the elementary step AlH3(N(CH3)3)(ads) → AlH3(ads) + N(CH3)3(ads) on Ru(0001) bearing a Cl precoverage of 5.9 nm⁻² (1.02 nm² cell) was studied in rev-vdW-DF2 (remark: the barrier may be too high, as the path starts above the reactants' lowest state), where its aluminum-nitrogen distance in the activated complex (bond being broken) equals 2.99 angstrom, its abs(ν_imag) at the TS, rigid slab equals 48 1/cm, its Bader charge on the adsorbate in the transition state (net) equals 0.64 e and its ΔE_ZPE‡ for the forward reaction equals -0.05 eV.

A Ga atom (bonded to 4 O; 3.88 Å from the defect) at an O vacancy with one H 3.5 Å away (charge -1; as H on metal; the missing O was bonded to 3 In and 1 Zn; the metals nearest to the vacant site are Zn at 1.5 Å, Zn at 1.7 Å, Zn at 1.8 Å, Zn at 2.4 Å and Zn at 3.2 Å) in am-InGaZnO4 was studied in HSE06 on r²SCAN geometries (remark: such values missed their lab check; a learned potential made the glass; metals trap two of the electrons, and in HSE06 such forms are almost never as stable as charge +1; includes a lasting rearrangement of the glass), where its ⁷¹Ga quadrupolar coupling constant C_Q equals -9.7 MHz.

The band of the symmetric N-C stretch of CH3 bonded to N (mixed with the rock of CH3 bonded to N; Si-N stretch of N bonded to two C and Si; the higher in wavenumber of 2 such; one mode per cell) at the reacting site after the step Hf-O-H* + SiH(NMe2)3 → Hf-O-SiH(NMe2)2* + HNMe2 (earlier: HfCl4 binds at O-H and loses Cl as HCl, then H2O replaces the grafted group's Cl with OH, releasing HCl (three times)) on α-cristobalite SiO2(101) slab bearing 4.9 single silanols (≡Si-OH) per square nanometer of surface (1.6 nm² cell) was studied in PBEsol (remark: such values missed their lab check in r2SCAN+rVV10; the product may have lower forms), where its harmonic normal-mode frequency equals 999 1/cm.

Within RPBE//rev-vdW-DF2, the reaction AlH(CH3)2* → Al(CH3)2* + H* on Al/Sc-terminated Al3Sc(111) precovered with 3.0 (Cp) per nm² (2.03 nm² cell) (remark: the surface itself rearranges; may include a further rebuilding of the surface) is found to have an activation energy from the adsorbed reactant of 0.18 eV, an Ea,rev (from separately adsorbed products) of 0.32 eV and a transition-state level on the energy profile, with the gas-phase reactant as zero of -0.12 eV.

Within PBEsol, Pd_W at a ⟨100⟩-type edge dislocation in W (tungsten) in Im-3m, no. 229 (Burgers vector ⟨100⟩, line along ⟨011⟩, glide plane (011), one defect per 8.9 Å of line) is found to have a Pd nearest-neighbour distance in bulk of 2.76 angstrom and a Löwdin charge of Pd in the bulk of 0.34 e.

Within HSE06, Ti at the Bi position in BiSbTe3 in P2/m, no. 10 (an ordered alloy) (remark: a charge may not be stable; this method missed its lab check) is found to have a maximum stable charge state of 1 e and a lowest value of q among the stable charge states of -1 e.

Within DLPNO-CCSD(T)/CBS//B3LYP-D4 plus ωB97M-V/SMD solvation with no outer waters, the ligand exchange [TiO(C2H3O2)(OH)3(H2O)]²⁻ + C2H4O2 → [TiO(C2H3O2)2(OH)2]²⁻ + 2 H2O in water (ligand, in any protonation state: acetate) (remark: not checked against measurements, and ωB97M-V/SMD's mean absolute error on binding constants is 9.3 log units) is found to have a log K at 25 °C of 9.2.

Within r²SCAN+rVV10, F2 adsorbed on a bare GaAs(110) slab (coverage 0.74 per nm², reacted: split into F (on As) and F (on Ga), 1 F-F bond opened) (remark: this method missed its lab check) is found to have a reactive adsorption energy E_ads vs. gas-phase adsorbate (more negative = stronger binding) of -6.23 eV.

the step Co(MeNC(Me)NMe)* → Co* + MeNC(Me)NMe* on the (110) facet of CoSi2 with mixed Co–Si termination (Me-amd: N,N'-dimethylacetamidinate) was studied in harmonic transition-state theory on r²SCAN+rVV10//rev-vdW-DF2 (remark: the same calculation in rev-vdW-DF2 missed its lab check on barriers), where its 200 °C forward rate constant, log10(k/s⁻¹) equals 7.8, its 300 °C forward rate constant, log10(k/s⁻¹) equals 8.6, its 400 °C forward rate constant, log10(k/s⁻¹) equals 9.2 and its log10 of the backward rate constant in site⁻¹ s⁻¹ at 300 °C and unit coverages equals 4.5.

Within r²SCAN with semicore states, an O atom (bonded to 1 Ga and 3 Zn at 1.82 to 2.11 Å) in amorphous oxide of Ga and Zn in the atomic ratio 1:2 (defect-free, quenched sample 3) (remark: such values missed their lab check; a learned potential made the glass) is found to have an electric quadrupole coupling constant C_Q of the O-17 nucleus of -2.13 MHz.

Within HSE06, a Si atom (bonded to 1 H at 1.48 Å, 2 Si at 2.32 to 2.33 Å and 1 Ge at 2.38 Å; bonded to the added H; 1.6 Å into the Si0.75Ge0.25 from the Si0.75Ge0.25/SiO2 interface at the channel's upper face) at a Si vacancy with added 3 H (charge 0; spin moment 1 μB; 2.9 Å into the Si0.75Ge0.25 from the Si0.75Ge0.25/SiO2 interface at the channel's upper face) in a stack of HfO2/SiO2 on s-Si0.75Ge0.25(001) (pseudomorphic to Si) (remark: one small model of the interface; the alloy is an ordered stand-in) is found to have a ground-state IAO charge of Si of 0.04 e.

Within HSE06, a substitutional C dopant neighboring a substitutional N dopant in germanium-I (net spin 1 μB at charge -2 and 0 μB at charge -3) (remark: it has rearranged away from the named sites; one charge is never the lowest (negative U); other motions may carry the capture; depends on the cell's size; such barriers missed their lab check, and real ones can be far lower) is found to have a ΔEb for h⁺ capture (Marcus), initial charge state -3 of 0.65 eV.

Within r2SCAN, an In atom (bonded to 5 O; 3.63 Å from the defect) at interstitial H (charge +1; as a hydroxyl; nearest metals Ga at 2.4 Å, In at 2.6 Å, In at 2.6 Å, In at 2.7 Å and In at 2.9 Å) in amorphous oxide of In and Ga in the atomic ratio 1:1 (remark: such values missed their lab check, which had only other elements; a learned potential made the glass) is found to have a ¹¹⁵In NQCC (C_Q) of -166 MHz and an electric field gradient asymmetry parameter of 0.39.

Molybdenum on the silicon sublattice at the Si core of a vacancy-type Frank partial in SiC (silicon carbide) in P63mc, no. 186 (4H polytype, Burgers vector 1/4[0001], line along ⟨11-20⟩, fault plane (0001), lowest core structure found, one defect per 12.3 Å of line) was studied in HSE06 on r²SCAN geometries (remark: the same calculation in r2SCAN missed its lab check in Si), where its Eb to the dislocation (Eb > 0 attractive), EF − E_VBM = 0.59 eV equals 1.50 eV and its Eb to the dislocation (Eb > 0 attractive), EF − E_VBM = 2.27 eV equals 1.38 eV.

Within harmonic transition-state theory on rev-vdW-DF2, the surface reaction TaF5(a) → TaF4(a) + F(a) on the Si termination of TaSi2(10-12) in the presence of 15.7 preadsorbed Si atoms per nm² (1.53 nm² cell) (remark: this method missed its lab check on clean surfaces' barriers; the surface itself rearranges; the layer rearranges into a lower form than its reference; the layer has a lower arrangement that the search missed; the layer is metastable) is found to have a log10 of the backward rate constant in site⁻¹ s⁻¹ at 300 °C and unit coverages of 10.1.

Within DD-PBE0 on HSE06 geometries, Mg at the Ti position neighboring H in an interstitial position in rutile titanium dioxide in P42/mnm, no. 136 (charge 0, spin 1/2, about C1 symmetry, nucleus: O with 1 Mg at 2.09 Å and 2 Ti at 2.09 Å, with the most spin) (remark: this charge is never the stable one) is found to have a ¹⁷O hyperfine coupling (Axx + Ayy + Azz)/3 of -39.2 MHz, a ¹⁷O anisotropic HFCC A_aniso (A∥ = A_iso + 2A_aniso) of -123 MHz, an electric quadrupole interaction constant eQV_zz/h of O-17 of -13.9 MHz and a local spin population from Voronoi analysis of 0.838 electrons.